## Tl$_2$CuNiCl$_6$ (P-3m1, trigonal)
DFT (LDA) results
density of states within about 0.2 eV of the Fermi level: 0.451 states/eV per atom
spin polarisation near the Fermi level: 66.06 %
largest spin moment on one atom: 0.969 μB

## Co2Pt2Ni3 (C2/m)
PBEsol+SOC results
density of states within about 0.2 eV of the Fermi level: 1.123 states/eV per atom
largest spin moment on one atom: 1.753 μB
largest orbital moment on one atom, in size: 0.082 μB

## AgPSe$_2$ (R-3m, rhombohedral)
DFT (r2SCAN) results
density of states within about 0.2 eV of the Fermi level: 0.162 states/eV per atom
mean Fermi velocity: 4.522 10⁵ m/s

## Lu$_3$PbC (Pm-3m, cubic)
LAK results
density of states within about 0.2 eV of the Fermi level: 0.432 states/eV per atom

## LiTiPb$_2$O$_6$ (I4/m, tetragonal)
DFT (r2SCAN) results
density of states within about 0.2 eV of the Fermi level: 0.298 states/eV per atom

## Ru$_7$Al$_2$ (P-3m1, trigonal)
optB88-vdW+SOC results
density of states within about 0.2 eV of the Fermi level: 0.963 states/eV per atom
largest spin moment on one atom: 0.994 μB
largest orbital moment on one atom, in size: 0.034 μB

## Gd$_2$Co$_2$B$_3$C (P1, triclinic)
DFT (PBEsol) results
density of states within about 0.2 eV of the Fermi level: 0.620 states/eV per atom
spin polarisation near the Fermi level: -4.79 %
largest spin moment on one atom: 6.938 μB

## Cr$_2$TaMoC$_4$ (Pmm2, orthorhombic), -1.5% axial strain in the [010] direction
N12 results
density of states within about 0.2 eV of the Fermi level: 0.501 states/eV per atom

## LaFeCuAl5 (Imm2), +6.75% shear strain between [001] and [010]
mBEEF results
density of states within about 0.2 eV of the Fermi level: 0.487 states/eV per atom

## Sc$_3$CuO (Cmcm, orthorhombic), -1% axial strain in the [100] direction
DFT (PBEsol) results
density of states within about 0.2 eV of the Fermi level: 0.864 states/eV per atom
energy relative to the unstrained cell: 0.790 meV/atom
uniaxial stress, positive in tension: -1.508 GPa

## Fe5Cd (Cmmm)
DFT (PBEsol) results
density of states within about 0.2 eV of the Fermi level: 0.773 states/eV per atom
spin polarisation near the Fermi level: -18.45 %
largest spin moment on one atom: 2.498 μB

## In$_2$S$_2$Te (Immm, orthorhombic), cell parameters taken from Sc$_2$S$_2$Te
DFT (PBEsol) results
density of states within about 0.2 eV of the Fermi level: 0.257 states/eV per atom

## Nb3W5 (Im-3m), -3.6% biaxial strain in the (001) plane
r2SCAN+SOC results
density of states within about 0.2 eV of the Fermi level: 0.429 states/eV per atom

## Mo$_3$C$_2$ (P4/mbm, tetragonal), cell parameters taken from Mo$_3$B$_2$
mBEEF results
density of states within about 0.2 eV of the Fermi level: 0.730 states/eV per atom

## Ga$_3$Se$_4$ (R-3m, rhombohedral)
r2SCAN-L results
density of states within about 0.2 eV of the Fermi level: 0.173 states/eV per atom

## TaMn2Ga (P4/mmm), +3.6% biaxial strain in the (001) plane
vdW-DF-cx results
density of states within about 0.2 eV of the Fermi level: 0.715 states/eV per atom
mean Fermi velocity: 2.145 10⁵ m/s
spin polarisation near the Fermi level: -81.71 %
largest spin moment on one atom: 1.162 μB